## tetragonal Hf-Fe-Ni compound Hf3Fe2Ni [P4/mmm]
BLYP results
lowest zone-center optical phonon frequency (negative if imaginary): 53.41 cm^-1